Calculated properties

HfRh4Ga3 (P4/mmm), Zn-on-Ga substitution (ZnGa) (site 2 of 3), 1 out of 12; PBEsol; D(E) averaged from about 0.4 eV below to about 0.4 eV above E_F: 0.343 states/eV per atom